Calculated properties

Crystal & Space group & System & Method & Average strain perpendicular to the loading direction [%] \\
\hline
Sn2ZrS3Se3 & No. 156 & +1.5% uniaxial strain along [11-20] & r2SCAN+D3(BJ) & -0.371 \\